With r²SCAN+rVV10, we obtain for the reaction [C3H3N2]* + Ru(tmm)(CO)3 → [C3H3N2]Ru(tmm)(CO)2* + CO (Ru(tmm)(CO)3 = tricarbonyl(trimethylenemethane)ruthenium) at a full inhibitor layer of imidazole (bound by imidazole → C3H3N2* + ½ H2; 4.4 per nm²) on clean ruthenium (0001) surface (cell footprint 1.57 nm²) (remark: a spectator ligand has slipped on or left its metal; an unconfirmed saddle) a length of the reacting Ru–N bond in the transition-state structure of 2.19 Å and a length of the reacting Ru–C bond in the transition-state structure of 2.59 Å.
Calculations on the reaction [C5H8N]* + Ru(tmm)(CO)3 → [C5H8N]Ru(tmm)(CO)2* + CO (Ru(tmm)(CO)3 = tricarbonyl(trimethylenemethane)ruthenium) at a full inhibitor layer of pentanenitrile (bound by BuCN → C5H8N* + ½ H2; 2.8 per nm²), less one molecule per cell, on bare TiN(100) (1.78 nm² cell) with r²SCAN+rVV10 (remark: an unconfirmed saddle) yield a length of the reacting Ru–N bond in the transition-state structure of 2.92 Å and a length of the reacting Ru–C bond in the transition-state structure of 2.70 Å.